Calculated properties

Hf2Ta2V3C7 (R-3m, no. 166), zirconium at the tantalum position, 25% Zr; BLYP; density of states within about 0.4 eV of the Fermi energy: 0.415 states/eV per atom
Ga7N3As4 (R3, no. 146), sulfur at the nitrogen position, 1 in 6; mBEEF (remark: doubtful: it includes the strain energy of another functional's geometry); substitution energy: 0.1 eV
4Hb-TaS2 (P63/mmc), Sb substituting for S (site 1 of 2), 1 in 24; OFR2 (remark: doubtful: it includes the strain energy of another functional's geometry); substitution energy: 2.2 eV
ZrVSnSe6 (Cm, no. 8); r2SCAN+D3(BJ); average spacing between neighboring layers: 6.047 Å